With optB88-vdW//rev-vdW-DF2, we obtain for (CH3)3CNH2 adsorbed on the (110) face of molybdenum with an existing adlayer of 2.3 EtCp/nm² (slab cell with a surface area of 1.75 nm²) (remark: the same calculation in rev-vdW-DF2 missed its lab check on clean surfaces; the clean surface's cell may differ in width) an adsorption energy relative to that on the clean surface (positive = destabilized) of 0.48 eV.
Calculations on the product complex of the gas-phase ligand exchange Pt(acac)2 + SiCl4 → Pt(acac)Cl + SiCl3OC(CH3)(CHC(CH3)(O)) (singlet; acac: acetylacetonate) with r²SCAN-D4//ωB97X-D3(BJ) (remark: not checked against measurements) yield a relative enthalpy ΔH at 298 K (isolated reactants taken as zero) of -14.1 kJ mol⁻¹.
Calculations on a Ga atom (bonded to 4 O at 1.80 to 1.88 Å) (the higher in coupling of 2 such) in Ga-Zn-O in the amorphous phase (Ga:Zn at. ratio 5:1) (defect-free, melt-quenched sample 4) with r²SCAN with semicore states (remark: such values missed their lab check; a learned potential made the glass) yield a C_Q (e²qQ/h) of ⁷¹Ga of 29.5 MHz.
Calculations on a free-standing 1.19 nm thick (110) film of ScAl in Pm-3m (5 atomic layers, 300 K, current along [001]) with RPBE on rescaled r²SCAN geometries (remark: not checked against measurements) yield a ballistic conductance per width G/W at -0.2 eV relative to the Fermi level of 5.05 G₀/nm, a ballistic conductance per width G/W at -0.1 eV relative to the Fermi level of 5.56 G₀/nm, a ballistic conductance per width G/W at +0.1 eV relative to the Fermi level of 6.89 G₀/nm and a ballistic conductance per width G/W at +0.2 eV relative to the Fermi level of 7.34 G₀/nm.
With harmonic transition-state theory on RPBE//rev-vdW-DF2, we obtain for the reaction CH3NC(CH2)NCH2* → CH3NC(CH2)N* + CH2* on Al/Cu-terminated θ-CuAl2(101) a log10 of the forward rate constant in s⁻¹ at 200 °C of 1.1, a log10 of the forward rate constant in s⁻¹ at 300 °C of 3.3 and a log10 of the forward rate constant in s⁻¹ at 400 °C of 4.9.
With transition-state theory on r²SCAN+rVV10, we obtain for a single Ru adatom on Ir(100) (remark: this method missed its lab check on barriers; the prefactor is assumed, and may be tenfold off) an adatom-surface atom exchange rate per path at 25 °C of 0.00015 s⁻¹, an adatom-surface atom exchange rate per path at 100 °C of 0.28 s⁻¹, an adatom-surface atom exchange rate per path at 250 °C of 1500 s⁻¹ and an adatom-surface atom exchange rate per path at 400 °C of 180000 s⁻¹.
Calculations on B_Sn in rutile tin dioxide (q = -1, B displaced from the lattice site on relaxation, similar to a vacancy–interstitial complex) with r²SCAN + T-matrix (remark: not checked against measurements; the defect's scattering is probably a little low; a charged defect's resonance can depend on the cell's size) yield a frequency of the lowest phonon-scattering resonance, sharp or broad, determined from scattering phase shifts of 3.0 THz.
Calculations on the (N_O + Li_i) complex in alpha-quartz silica in P3_221, No. 154 (charge +1, spin 1/2, about C1 symmetry, nucleus: O with 2 Si at 1.61 to 1.62 Å, 2.65 Å from the atom with the most spin) with r²SCAN on HSE06 geometries yield an oxygen-17 quadrupole coupling constant (QCC) of -4.99 MHz and a spin density integrated over the atom's Voronoi cell of 0.028 electrons.
With r²SCAN, we obtain for an O atom (bonded to 4 In; 3.15 Å from the defect) at interstitial H (charge +1; as a hydroxyl; nearest metals In at 2.6 Å, In at 2.8 Å, In at 2.9 Å, In at 2.9 Å and In at 3.1 Å) in In-Zn-O in the amorphous phase (In:Zn at. ratio 5:1) (remark: such values missed their lab check; a learned potential made the glass) a ¹⁷O quadrupole coupling constant (C_Q) of 2.47 MHz and a quadrupolar asymmetry parameter ηQ of 0.22.
Calculations on a substrate-free layer, 1.24 nm thick, parallel to the (010) plane of TiSi2 (titanium disilicide) in Fddd, No. 70 (at 300 K with current in the [100] direction, ordered nitrogen adatoms on the upper surface at 4.9 per nm², 18 atomic planes, both surfaces ending in silicon and cut 0.72 Å above the nearest underlying titanium plane, axes a, b, c in order of increasing length) with PBEsol on rescaled r²SCAN geometries (remark: not checked against measurements; partly reconstructed from the ideal cut) yield a ballistic conductance per width G/W at -0.2 eV relative to the Fermi level of 7.67 G₀/nm, a ballistic conductance per width G/W at -0.1 eV relative to the Fermi level of 7.41 G₀/nm, a ballistic conductance per width G/W at +0.1 eV relative to the Fermi level of 6.88 G₀/nm and a ballistic conductance per width G/W at +0.2 eV relative to the Fermi level of 7.07 G₀/nm.
Calculations on Zn_Al in AlN (aluminum nitride) (charge +1, spin 1, about Cs symmetry, nucleus: N with 3 Al at 1.91 Å and 1 Zn at 2.15 Å, with the most spin, mean of 2 alike) with PBEsol on HSE06 geometries yield an a_iso(¹⁴N) of 4.55 MHz, an axial part b of the ¹⁴N hyperfine interaction (A∥ = a_iso + 2b) of 8.06 MHz, a ¹⁴N nuclear quadrupole coupling constant of 3.31 MHz and a spin density integrated over the atom's Voronoi cell of 0.384 electrons.
With DD-r²SCAN, we obtain for C_O in hexagonal lanthanum oxide (net spin moment: 1 μB for charge +3, 2 μB for charge +2, metastable defect configuration for charge +3) (remark: one charge is never the lowest (negative U); the host also self-traps holes; such values missed their lab check) a 0 K emission peak width (FWHM) for capture of a VBM hole by the +2 charge state of 0.49 eV.
With r²SCAN+rVV10, we obtain for a surface O atom (bonded to 3 Ti, and to Ti of the adsorbate; 0.5 Å below the adsorbate-free surface's top heavy atom) beside the adsorbed product of the step Ti(OiPr)4 → Ti(OiPr)3* + OiPr* on pristine (101) facet of anatase TiO2 (adsorbed at a surface density of 0.86 × 10¹⁴ per cm²) (remark: the product may have lower forms) a length of the shortest oxygen–titanium bond of 2.01 Å, a maximum O–Ti bond length of 2.10 Å and a substrate–adsorbate bond distance d(O–Ti) of 2.12 Å.
With r²SCAN, we obtain for a Ga DB backed by three N atoms near the interface of SiO2 with the polar faces of GaN (0.7 Å into the GaN from interface 1, the Ga face, (0001), of GaN against SiO2, total charge 0, reaction: among the atoms of Ga-H + HCl, a step that breaks Ga-H and O-H and forms Ga-Cl and H-H) (remark: one path at one site in one model; not checked against measurements) a reactant-state energy measured from the neutral passivated site and a gas-phase HCl molecule at infinite separation of -0.43 eV and a product-state energy referenced to the isolated neutral passivated defect and gaseous HCl of -0.57 eV.
Calculations on the gas-phase dissociation VPhCl3 → VPhCl2 + Cl with PBE0-D3(BJ)//ωB97X-D3(BJ) (remark: not checked against measurements) yield a bond dissociation energy at 0 K of 3.36 eV.
With r²SCAN, we obtain for a Ga atom (bonded to 4 O; 3.41 Å from the defect) at an O vacancy holding two H (charge 0; as two H on metals; the missing O was bonded to 3 Ga; nearest metals Ga at 1.9 Å, Ga at 2.2 Å, Ga at 2.6 Å, Ga at 2.7 Å and Ga at 2.9 Å) in amorphous-phase Ga2O3 (remark: such values missed their lab check; a learned potential made the glass) a C_Q (e²qQ/h) of ⁷¹Ga of 20.9 MHz and a quadrupolar asymmetry parameter ηQ of 0.21.
With LDA, we obtain for wurtzite BeO with Zn on 8.33% of the cation sites (stress-free, one quasi-random Be44Zn4O48 cell, uniform polarization reversal through the layered hexagonal structure) (remark: not checked against measurements) a barrier height for polarization switching of 311.7 meV per formula unit and a ΔE(reversed − initial), same dopant site occupancy of 0.1 meV per formula unit.
With HSE06, we obtain for the (Li_Ga + Mn_Ga) complex in GaN (gallium nitride) (charge 0, spin 1, about Cs symmetry, nucleus: Ga with 4 N at 1.92 to 2.00 Å, 3.18 Å from the atom with the most spin, mean of 2 alike) (remark: the isotropic part lacks core polarization) an isotropic hf interaction constant a of ⁶⁹Ga of 35.1 MHz and an anisotropic part (A∥ − a_iso)/2 of the ⁶⁹Ga hyperfine interaction of 2.07 MHz.
Calculations on F_i in inverse spinel zinc orthostannate in P4_122, No. 91 with HSE06 yield a nearest-neighbor F-Zn distance (charge state -1) of 1.91 Å.
With PBEsol on r²SCAN geometries, we obtain for Bi on N's site in TaN in P-62m (remark: not checked against measurements; may not be converged with the cell's size) an E_sol(Bi) vs. bulk Bi and N2 of 12.85 eV.
With r²SCAN, we obtain for a Zn atom (bonded to 4 O; 2.37 Å from the defect) at interstitial H (charge -1; as a hydroxyl; nearest metals Zn at 2.4 Å, Ga at 2.4 Å, Ga at 2.4 Å, Zn at 2.5 Å and Ga at 2.6 Å) in amorphous Ga-Zn oxide (Ga:Zn = 2:1) (remark: such values missed their lab check; a learned potential made the glass; metals trap two of the electrons; includes a lasting rearrangement of the glass) a ⁶⁷Zn NQCC (C_Q) of -34.1 MHz and a quadrupolar asymmetry parameter ηQ of 0.85.
Calculations on Rh_Zn in ZnO (zinc oxide) (defect conc. 1E20/cm³, zero charge, 3 unpaired e⁻, directional avg.) with PBEsol (partly with r²SCAN force constants) + T-matrix and Boltzmann transport (remark: the same calculation in r2SCAN missed its lab check; leaves out scattering by the defect's spin or reorientation) yield a κL at 200 K of 40.6 W/(m·K), a κL at 400 K of 21.7 W/(m·K) and a κL at 600 K of 14.3 W/(m·K).
With LAK on r²SCAN geometries, we obtain for an O atom (bonded to 2 In and 1 Ga; 3.16 Å from the defect) at an O vacancy holding one H (charge -1; as H on metal; the missing O was bonded to 3 In and 1 Zn; nearest metals In at 1.9 Å, Zn at 2.2 Å, In at 2.3 Å, In at 2.5 Å and Ga at 3.2 Å) in amorphous oxide with a metal composition of In:Ga:Zn = 4:1:1 (remark: such values missed their lab check; a learned potential made the glass; it may ionize in a larger cell; metals trap two of the electrons, and in HSE06 such forms are almost never as stable as charge +1) a ¹⁷O quadrupole coupling constant (C_Q) of 3.83 MHz.
Calculations on an O atom (bonded to 3 In; 2.73 Å from the defect) at an O vacancy (charge +2; the missing O was bonded to 2 In, 1 Ga and 1 Zn; nearest metals In at 2.3 Å, Zn at 2.3 Å, In at 2.9 Å, Ga at 2.9 Å and Ga at 3.4 Å) in amorphous oxide with a metal composition of In:Ga:Zn = 2:3:1 with LAK on r²SCAN geometries (remark: such values missed their lab check; a learned potential made the glass) yield a ¹⁷O quadrupole coupling constant (C_Q) of 4.94 MHz.